Calculated properties

| Formula | Space group | Theory | Maximum local spin moment [μ_B] | lab value |
|---|---|---|---|---|
| V9Ni2P4 | P4/mbm | DFT-PBE | 0.000 | - |
| sodium ferrite | C2/m | PW91+U | 4.176 | NaFeO2 (β, Pna21): ordered moment 4.2 μB (for Fe, 290 K) |